Simulation summary

formula	symmetry	system	functional	remark	result	measured
AlPdBaSi₂	I-4m2, tetragonal	(100) surface plane, 6.4-Å-thick slab	DFT (LDA)	-	density of states within about 0.2 eV of the Fermi level 0.570 states/eV per atom	-
Rh$_2$PbSnBa$_2$Ge$_4$	Amm2, no. 38	-	DFT-PBEsol	-	longitudinal speed of sound in a polycrystal 4.041 km/s; transverse speed of sound in a polycrystal 2.167 km/s; elastic Debye temperature 254.3 K	-
Bi$_3$In$_3$Se$_8$	R-3m, no. 166	Si-for-Bi substitution, 1 out of 6	optB88-vdW	doubtful: it includes the strain energy of another functional's geometry	substitution energy 0.89 eV	-
La2Ni4GeSi3	P-4m2	neutral Si vacancy (5-fold site), 30-atom cell	DFT-PBEsol	-	density of states within about 0.4 eV of the Fermi level 0.613 states/eV per atom	-
Hf$_3$S$_2$SeTe$_3$	P31m, no. 157	2D form, 1L	optB88-vdW	doubtful	electron affinity 4.79 eV	-
Sc$_4$Te$_4$Se (110) surface	C2/m, no. 12	film thickness 7.5 Å	DFT-r2SCAN	-	mean distance to the nearest neighbour 2.693 Å; distance between the film's outermost nuclei 7.627 Å; shortest distance between two atoms 2.550 Å	-
SnAg$_2$	P-62m, no. 189	neutral missing Ag atom (13-fold site), Sn-rich case, periodic cell with 27 atoms	DFT-PBEsol	-	formation energy 0.08 eV	-
θ-CuAl$_2$ (101) surface	-	film thickness 7.5 Å	DFT-PBEsol	-	surface energy 1.28 J/m2	-
Li$_2$RbF$_3$	I4/mmm, no. 139	neutral missing Li atom, supercell size: 30 atoms	DFT-PBEsol	-	net spin moment of the cell 1 μB; largest spin moment on one atom 0.112 μB	-
W$_2$TiZr$_3$Si$_4$	Amm2, no. 38	-	DFT-r2SCAN	-	bulk modulus 182 GPa	-
V	Im-3m, no. 229	-	DFT-r2SCAN	-	lattice constant a 2.982 Å	a = 3.024 Å (bcc)
Ga$_2$Mn$_2$Sc$_2$C (010) surface	C2/m, no. 12	film thickness 6.6 Å	DFT-PBEsol	-	work function 3.71 eV	-